Calculated properties

According to r²SCAN, monoclinic TiAl₂BaO₆ (#15) has a bulk modulus B of 117 GPa.

According to r2SCAN+U, monoclinic MnCuLa₂Sr₂O₈ (#12) has an elastic tensor component C11 of 221 GPa, an elastic tensor component C12 of 88.1 GPa, an elastic tensor component C13 of 97.9 GPa, an elastic tensor component C22 of 274 GPa, an elastic tensor component C23 of 81.0 GPa and an elastic tensor component C33 of 261 GPa.

According to r²SCAN, tetragonal PdCaN (#131) has a nearest-neighbour bond length d(Pd–N) of 1.91 Å and a nearest-neighbour bond length d(Ca–N) of 2.57 Å.

According to r2SCAN+U+rVV10, hexagonal RbMnCl3 (P63/mmc) has a splitting between the top valence band and the next same-spin band of 0.00 eV.